First-principles data

[DFT-PBEsol] LiNaP2Se4 (Cm) (remark: doubtful: the gap is so narrow that the bands may be inverted): effective mass of electrons = 0.07 mₑ
[DFT-r2SCAN] ZrSiC2 (P63mc): effective mass of electrons = 0.50 mₑ
[DFT (LDA)] PbCdSSe (R3m): effective mass of electrons = 0.46 mₑ
[DFT-r2SCAN] CdSnO2 (Cm), constrained to the SnGeO2 lattice: effective mass of electrons = 0.18 mₑ
[GFN1-xTB (tight binding)] GaB4N3As2 (Cm) (remark: doubtful: it relaxed to a cell whose proportions differ from the given one's by over 8%): effective mass of electrons = 1.01 mₑ
[DFT-PBEsol] SnZrGeSi3N8 (R3m), +2.4% axial strain along [0001] at fixed cross-section: effective mass of electrons = 0.17 mₑ
[DFT-PBE] Zr2SnPbO6 (P4/mmm) (remark: doubtful): effective mass of electrons = 0.26 mₑ
[DFT-r2SCAN] GaIn4P5 (Imm2): effective mass of electrons = 0.09 mₑ
[DFT-r2SCAN] Hg2PbSeTe2 (Imm2), constrained to the PbCd2SeTe2 lattice (remark: doubtful): effective mass of electrons = 0.21 mₑ
[DFT-PBE] AlGaSb2 (Cm): effective mass of electrons = 0.03 mₑ
[r²SCAN+rVV10] demicheleite-(Cl) (BiSCl): effective mass of electrons = 0.73 mₑ
[DFT-PBEsol] La2GeSiO7 (Cm): effective mass of electrons = 0.53 mₑ
[DFT-PBEsol] wurtzite MgTe (P63mc), under biaxial strain of -1.5% in the (10-10) plane: effective mass of electrons = 0.17 mₑ
[DFT-r2SCAN] GaScO3 (R3m): effective mass of electrons = 0.30 mₑ
[DFT-PBEsol] Sn3ZrS8 (R-3m), under biaxial strain of +1.5% in the (0001) plane: effective mass of electrons = 0.16 mₑ
[DFT (LDA)] Ga4Al2P3As3 (P3m1), +1% uniaxial strain along [11-20], other dimensions held: effective mass of electrons = 0.10 mₑ
[PBE+D3(BJ)] GaBNP (P-6m2), under biaxial strain of -1% in the (0001) plane: effective mass of electrons = 0.21 mₑ
[PBE+D3(BJ)] B4N3P (P-6m2) (remark: doubtful: the gap is so narrow that the bands may be inverted): effective mass of electrons = 0.06 mₑ
[DFT (LDA)] Zr2GeSiO8 (Pmmm): effective mass of electrons = 0.32 mₑ
[DFT-r2SCAN] Zn2SeS (P3m1): effective mass of electrons = 0.16 mₑ
[DFT-r2SCAN] NiCsI3 (P63/mmc) (remark: doubtful): effective mass of electrons = 1.92 mₑ
[DFT-PBE] ZrHfGe2O8 (Cm): effective mass of electrons = 0.56 mₑ
[DFT (LDA)] InGaAl2N4 (P-42m), -1.6% uniaxial strain along [001]: effective mass of electrons = 0.22 mₑ
[DFT-PBEsol] TaLa2SbO8 (Cm), under biaxial strain of +2% in the (010) plane: effective mass of electrons = 1.41 mₑ
[DFT-r2SCAN] LuNbO4 (P-4m2), at 16 GPa (remark: doubtful): effective mass of electrons = 0.64 mₑ
[DFT-r2SCAN] TiSi3O8 (P3m1) (remark: doubtful): effective mass of electrons = 4.90 mₑ
[PBEsol+U] VLiK2S4 (Fddd), under biaxial strain of +1% in the (001) plane: effective mass of electrons = 1.81 mₑ
[DFT-r2SCAN] W3MoS6Se2 (Cm), -0.8% uniaxial deformation along [001] (remark: doubtful): effective mass of electrons = 0.51 mₑ
[DFT-PBEsol] AlScBi2O6 (P4/mmm): effective mass of electrons = 0.16 mₑ
[DFT-PBE] InTlSeTe (Ima2): effective mass of electrons = 0.44 mₑ
[DFT-PBEsol] GeSi15 (Amm2), -0.8% biaxial strain in the (010) plane: effective mass of electrons = 0.26 mₑ
[DFT-PBEsol] NbBiLi2O6 (R3), +1.5% uniaxial deformation along [0001]: effective mass of electrons = 0.76 mₑ